First-principles data

Calculations on Rh<sub>2</sub>Sn<sub>2</sub>Sr [P4/nmm] with PBEsol with spin–orbit coupling yield a relative increase in electrical resistivity with temperature at 300 K of 0.35 % per K, an electrical resistivity at 77 K of 7.6 uOhm cm, a 300 K resistivity of a 8 nm line along the most conductive of the three axes of 43 uOhm cm, a current-weighted electron mean free path at 300 K of 5.7 nm, a transport relaxation time τ<sub>tr</sub> (Drude model, 300 K) of 10 fs and a κ<sub>e</sub> (Wiedemann–Franz, 300 K) of 20 W/(m K).
With r2SCAN, we obtain for Ti3Mn2Pt [P4/mmm] a relative increase in electrical resistivity with temperature at 300 K of 0.37 % per K, an electrical resistivity at 77 K of 1.8 uOhm cm, a 300 K resistivity of a 8 nm line along the most conductive of the three axes of 25 uOhm cm, a current-weighted electron mean free path at 300 K of 23 nm, a transport relaxation time τ<sub>tr</sub> (Drude model, 300 K) of 37 fs and a κ<sub>e</sub> (Wiedemann–Franz, 300 K) of 62 W/(m K).
Calculations on SrPdZn [Pnma] with r2SCAN yield a relative increase in electrical resistivity with temperature at 300 K of 0.35 % per K, an electrical resistivity at 77 K of 3.2 uOhm cm, a 300 K resistivity of a 8 nm line along the most conductive of the three axes of 25 uOhm cm, a current-weighted electron mean free path at 300 K of 12 nm, a transport relaxation time τ<sub>tr</sub> (Drude model, 300 K) of 17 fs and a κ<sub>e</sub> (Wiedemann–Franz, 300 K) of 47 W/(m K).
With r2SCAN, we obtain for ZrGeTe [P4/nmm] a relative increase in electrical resistivity with temperature at 300 K of 0.37 % per K, an electrical resistivity at 77 K of 2.7 uOhm cm, a 300 K resistivity of a 8 nm line along the most conductive of the three axes of 38 uOhm cm, a current-weighted electron mean free path at 300 K of 16 nm, a transport relaxation time τ<sub>tr</sub> (Drude model, 300 K) of 21 fs and a κ<sub>e</sub> (Wiedemann–Franz, 300 K) of 38 W/(m K).
With r2SCAN, we obtain for Cu<sub>9</sub>LaMg<sub>2</sub> [P6<sub>3</sub>/mmc] a relative increase in electrical resistivity with temperature at 300 K of 0.36 % per K, an electrical resistivity at 77 K of 4.1 uOhm cm, a 300 K resistivity of a 8 nm line along the most conductive of the three axes of 24 uOhm cm, a current-weighted electron mean free path at 300 K of 7.8 nm, a transport relaxation time τ<sub>tr</sub> (Drude model, 300 K) of 14 fs and a κ<sub>e</sub> (Wiedemann–Franz, 300 K) of 31 W/(m K).
With r2SCAN, we obtain for HoCoC₂ [#38] a relative increase in electrical resistivity with temperature at 300 K of 0.45 % per K, an electrical resistivity at 77 K of 4.8 uOhm cm, a 300 K resistivity of a 8 nm line along the most conductive of the three axes of 66 uOhm cm, a current-weighted electron mean free path at 300 K of 5.3 nm, a transport relaxation time τ<sub>tr</sub> (Drude model, 300 K) of 19 fs and a κ<sub>e</sub> (Wiedemann–Franz, 300 K) of 13 W/(m K).
Calculations on Pd<sub>2</sub>SiSnSr [P4/nmm] with r2SCAN yield a relative increase in electrical resistivity with temperature at 300 K of 0.35 % per K, an electrical resistivity at 77 K of 6.9 uOhm cm, a 300 K resistivity of a 8 nm line along the most conductive of the three axes of 40 uOhm cm, a current-weighted electron mean free path at 300 K of 5.8 nm, a transport relaxation time τ<sub>tr</sub> (Drude model, 300 K) of 6.5 fs and a κ<sub>e</sub> (Wiedemann–Franz, 300 K) of 22 W/(m K).
Calculations on Au<sub>2</sub>Nb<sub>3</sub> [I4/mmm] with PBEsol with spin–orbit coupling yield a relative increase in electrical resistivity with temperature at 300 K of 0.36 % per K, an electrical resistivity at 77 K of 4.3 uOhm cm, a 300 K resistivity of a 8 nm line along the most conductive of the three axes of 37 uOhm cm, a current-weighted electron mean free path at 300 K of 5.4 nm, a transport relaxation time τ<sub>tr</sub> (Drude model, 300 K) of 9.6 fs and a κ<sub>e</sub> (Wiedemann–Franz, 300 K) of 26 W/(m K).